tetragonal MoTaW2(110) surface [P4mm], 6.7 Å film | r²SCAN | density of states within about 0.2 eV of the Fermi energy: 0.933 states/eV per atom
Au3Cu2 [C2/m], (001) surface, 8.9 Å film | HSE03+SOC (remark: doubtful: the k-mesh, or the interpolation on it, may be too coarse) | density of states within about 0.2 eV of the Fermi energy: 0.224 states/eV per atom
tetragonal PtRhW [I4mm] | GGA-PBEsol | density of states within about 0.2 eV of the Fermi energy: 0.719 states/eV per atom | avg. Fermi velocity vF: 5.199 10⁵ m/s | arithmetic mean of the Voigt and Reuss shear moduli: 140.2 GPa | VRH Young's modulus: 362.9 GPa | c11: 532.4 GPa | c12: 122.5 GPa
monoclinic In3Se4(110) surface [C2/m], 3.8 Å film | HSE03 (remark: doubtful: a missing or small moment may come from starting with too little spin, or none) | density of states within about 0.2 eV of the Fermi energy: 0.795 states/eV per atom
hexagonal Pd2Sn(10-10) surface [P-62m], 12.8 Å film | HSE | density of states within about 0.2 eV of the Fermi energy: 0.235 states/eV per atom
monoclinic Ag2Al6Ga [C2/m] | HSE | density of states within about 0.2 eV of the Fermi energy: 0.299 states/eV per atom
tetragonal AgCu2Ni(100) surface [I4/mmm], 9.3 Å film | TM | density of states within about 0.2 eV of the Fermi energy: 0.565 states/eV per atom
tetragonal Ge6Ir4La(001) surface [I-42m], 8.9 Å film | MVS | density of states within about 0.2 eV of the Fermi energy: 0.340 states/eV per atom
rhombohedral Al2LaMgPt4(11-20) surface [R-3m], 6.4 Å film | HSE | density of states within about 0.2 eV of the Fermi energy: 0.447 states/eV per atom
monoclinic AuHf2Pt(010) surface [P21/m], 8.7 Å film | r²SCAN | density of states within about 0.2 eV of the Fermi energy: 0.757 states/eV per atom
monoclinic CoFeSb4(110) surface [P2/m], 11.2 Å film | GGA-PBEsol | density of states within about 0.2 eV of the Fermi energy: 0.684 states/eV per atom | degree of spin polarisation around EF: -9.54 % | maximum spin magnetic moment on a single atom: 0.841 μB
orthorhombic Ga2MoTi3 [Cmmm] | r²SCAN | density of states within about 0.2 eV of the Fermi energy: 0.356 states/eV per atom